1. ZrTiSi2, (100)-oriented film, about 7 Å thick (on the ordered crystal's own axes), with Ta for the outermost Ti: DFT (PBEsol) density of states within about 0.2 eV of the Fermi level 0.645 states/eV per atom
2. NiCuSb2 (space group P-3m1), (11-20) surface, 6.1 Å film: DFT-LDA density of states within about 0.2 eV of the Fermi level 0.553 states/eV per atom
3. Cu2GaAl2 (space group P3m1): rev-vdW-DF2 density of states within about 0.2 eV of the Fermi level 0.320 states/eV per atom
4. MoReS4 (space group Cm, No. 8), two-dimensional (2D) nanosheet, 1 layer: DFT-LDA density of states within about 0.2 eV of the Fermi level 0.482 states/eV per atom